Calculated properties

* clean W(110), reaction CH3O3S* + H2O → MeSO3H + OH* at a full inhibitor layer of methanesulfonic acid (bound by MeSO3H → CH3SO3* + ½ H2; 6.1 per nm²), lateral cell area 1.48 nm², under 10 Pa of gas: transition-state theory on rev-vdW-DF2//r2SCAN+rVV10 (remark: r2SCAN+rVV10 missed its lab check on layers' densities and losses; a higher saddle may lie on the way; a lower path may exist; includes a rearrangement of the surface; the top comes before the co-reactant splits) Arrhenius activation energy of the reaction from the adsorbed state (250 °C) 2.08 eV, log10 of the rate constant of the reaction from the adsorbed state in s⁻¹ (250 °C) -6.9
* amorphous SiO2 with 4.1 OH/nm², reaction [C4H9O3P]H* + Hf(OtBu)4 → [C4H9O3P]Hf(OtBu)3* + tBuOH (Hf(OtBu)4 = tetrakis(tert-butoxo)hafnium) at a full inhibitor layer of butylphosphonic acid (bound by BuPO3H2 + OH* → PC4H10O3* + H2O; 3.4 per nm²), lateral cell area 1.45 nm², under 10 Pa of gas: transition-state theory on rev-vdW-DF2//r2SCAN+rVV10 (remark: not checked against measurements; crowded by its periodic images; from a constrained structure, not a true saddle; one patch of a glass that a learned potential made; the slab has a lower form; the top may be a constrained point on the way into the layer; with estimated vibrations) Arrhenius activation energy of the reaction from the adsorbed state (250 °C) 0.79 eV, log10 of the rate constant of the reaction from the adsorbed state in s⁻¹ (250 °C) 1.2